When tetragonal Cu2ZnGeSe4 (copper zinc germanium selenide) (I-4) is calculated with r2SCAN meta-GGA, the D_calc is 5.54 g/cm^3, the signed distance to the hull of all other phases (positive above) is 3 meV/atom and the energy of cohesion is 3.35 eV per atom. In experiments on Cu2ZnGeSe4 (tetragonal), the density is 5.54 g/cm³.
When cubic ZnBaLiKF6 (F-43m) is calculated with r2SCAN meta-GGA, the D_calc is 4.63 g/cm^3, the signed distance to the hull of all other phases (positive above) is -1 meV/atom and the energy of cohesion is 4.44 eV per atom.
We ran r2SCAN meta-GGA on rhombohedral GaSiP (R3m) and found that its D_calc is 3.53 g/cm^3, its signed distance to the hull of all other phases (positive above) is 28 meV/atom and its energy of cohesion is 3.95 eV per atom.
We ran r2SCAN meta-GGA on tetragonal GaFeMgO4 (P4_122) and found that its D_calc is 4.91 g/cm^3, its signed distance to the hull of all other phases (positive above) is 27 meV/atom and its energy of cohesion is 5.15 eV per atom.
When NaIrGe2As (I4mm) is calculated with r2SCAN meta-GGA, the D_calc is 7.42 g/cm^3, the energy of cohesion is 4.01 eV per atom and the DOS at the Fermi level is 0.43 per eV per atom.
When tetragonal GaNb5Sb2 (I4/mcm) is calculated with r2SCAN meta-GGA, the D_calc is 8.84 g/cm^3, the signed distance to the hull of all other phases (positive above) is 9 meV/atom, the energy of cohesion is 5.40 eV per atom and the DOS at the Fermi level is 0.45 per eV per atom.
We ran r2SCAN meta-GGA on Hf3GaC (Cmcm) and found that its D_calc is 12.09 g/cm^3, its signed distance to the hull of all other phases (positive above) is -32 meV/atom, its energy of cohesion is 6.68 eV per atom and its DOS at the Fermi level is 0.47 per eV per atom.
When rhombohedral Al13Fe3 (R3c) is calculated with r2SCAN meta-GGA, the D_calc is 3.77 g/cm^3, the signed distance to the hull of all other phases (positive above) is 15 meV/atom, the energy of cohesion is 3.95 eV per atom and the DOS at the Fermi level is 0.42 per eV per atom.